Calculated properties

## Si (silicon), nitrogen–vacancy defect pair (NSi–VSi), most stable geometry for each charge state
DFT-r2SCAN results
lowest principal elastic dipole moment at charge 0 (positive sign: defect expands the lattice): -35.9 eV
second-largest principal component of the elastic dipole tensor for charge state 0 (positive if the defect expands the lattice): -20.6 eV
P1 in the 0 charge state (elastic dipole principal values ordered P1 ≥ P2 ≥ P3, positive for dilatation of the crystal): -2.8 eV

## gaseous InMe2(NiPr2), name: (diisopropylamido)dimethylindium
ωB97X-D3(BJ) results
In–C distance (center to ligand): 2.142 Å
interatomic distance d(In-N): 2.026 Å
C-In-C bond angle: 127 degrees
smallest C–In–N valence angle: 112 degrees
widest C–In–N angle: 120 degrees

## freestanding (100)-oriented tetragonal Hf₀.₅Zr₀.₅O₂ (P42/nmc) thin film with a thickness of 8 cation layers, indexed using lattice parameters 3.6, 3.6 and 5.2 Å, Hf planes alternating with Zr planes, 1 exchange(s) of type O → 2 F per 37 Å² on each of the two surfaces
r²SCAN+rVV10 results
remark: the same calculation in HSE06 missed its lab check; it may have no barrier to the lower form; only metastable; the k-mesh can miss a band edge
ionization energy from the bulk VBM averaged over both surfaces: 8.38 eV

## the gas-phase dissociative ionization e⁻ + AcOtBu → OtBu + CH3CO⁺ + 2 e⁻, parent molecule: tert-butyl acetate
B2GP-PLYP-D3(BJ)//ωB97X-D3(BJ) results
remark: this method's mean absolute error is over its lab check's limit
0 K thermochemical threshold energy: 11.09 eV

## α-cristobalite SiO2(101) with 4.9 single silanols per nm², Sn atom (bonded to 4 F, and to 2 O of the surface) of intact adsorbed SnF4, coverage 0.61 per nm²
PBEsol ΔSCF on r²SCAN+rVV10 geometries results
remark: not checked against measurements
ΔEB(Sn 3d5/2) relative to Sn bound to 4 F in SnF₄(g): -2.24 eV

## C (P63/mmc), graphitic structure, in tension along [2-1-10], other stresses relaxed
rev-vdW-DF2 results
remark: the same calculation in r2SCAN+rVV10 missed its lab check
ideal tensile strength (ITS, first local maximum in true stress): 116.2 GPa

## aqueous cleavage of the Ge-H bond of GeH(GeH3)2-H (a cluster model of germanium) by water (helped by ethylenediamine), extra explicit waters: 3, etchant: 1 M, mechanism: associative
ωB97M-V/C-PCM//B3LYP-D4 results
remark: this method missed its lab check; in ωB97M-V/SMD it lies below a neighboring minimum, so is no barrier from that side
TS3 free energy referenced to the free reactants (H transfer, 25 °C): 147.0 kJ/mol

## gas-phase dissociative ionization e⁻ + InMe2(NiPr2) → InMe2 + NiPr2⁺ (rearranged) + 2 e⁻
r²SCAN-D4//ωB97X-D3(BJ) results
remark: not checked against measurements
0 K thermochemical threshold energy: 7.64 eV

## non-crystalline HfO₂ with 6.7 surface OH groups per square nanometer, reaction Hf(NMe2)4 → HfC8H24N4(H)* (in which the surface's O-H bond parts, with what it took from the surface in brackets; Hf(NMe2)4 = tetrakis(dimethylamido)hafnium) at a full inhibitor layer of hexamethyldisilazane (bound by SiMe3(NHSiMe3) + H* → SiC3H9* + SiC3H11N; 2.5 per nm²), surface cell area 1.19 nm²
rev-vdW-DF2//r²SCAN+rVV10 results
remark: not checked against measurements; one patch of a glass that a learned potential made
apparent activation energy relative to the separated reactants: -0.27 eV
transition-state energy relative to the adsorbed state: 0.41 eV
shift of the transition-state energy by the inhibitor, inhibited less uninhibited surface, each at its best site: 1.60 eV

## H₂O* + F* → HF* + OH* on Ir(111) predosed to 13.6 F per nm², supercell area of 1.03 nm²
optB88-vdW//rev-vdW-DF2 results
remark: the same calculation in rev-vdW-DF2 missed its lab check on clean surfaces' barriers; the barrier may be too low, as DFT didn't follow the whole path
activation energy Ea (reference: reactants adsorbed separately): 0.62 eV

## InGaZnO₄ (amorphous), O atom (neighbours Ga at 1.85 Å (which has 4 O), Zn at 2.05 Å (5 O), In at 2.17 Å (5 O), In at 2.42 Å (5 O)), defect-free quenched configuration #6, spectral broadening 1 eV, measured ZnO peak used as the energy calibration standard
r²SCAN with half a core hole results
remark: such values missed their lab check; a learned potential made the glass
X-ray absorption onset E_onset at the O K edge (0.25 Mb criterion): 531.86 eV
centroid energy of the O K-edge absorption spectrum between 528 and 548 eV: 538.73 eV
1st peak energy in O K-XANES (of 3 peaks): 535.2 eV
O K-edge absorption peak energy (2nd of 3 peaks): 537.6 eV
hν at O K-edge XAS peak 3 of 3: 541.7 eV

## the reaction NH3* + F* → NH2* + HF* on Ni/Si-terminated NiSi(111)
harmonic transition-state theory on optB88-vdW//rev-vdW-DF2 results
remark: the same calculation in rev-vdW-DF2 missed its lab check on barriers
log10 of the forward reaction rate per site in s⁻¹ at unit coverages and 200 °C: -2.2
log10 of the forward reaction rate per site in s⁻¹ at unit coverages and 300 °C: 0.3
log10 of the forward reaction rate per site in s⁻¹ at unit coverages and 400 °C: 2.1